| Formula | Symmetry | Theory | Remark | DOS near E$_F$ (about ±0.4 eV) [states/eV per atom] |
|---|---|---|---|---|
| Ta3NbS7Se | P3m1 | PBE+D3(BJ) | doubtful | 0.651 |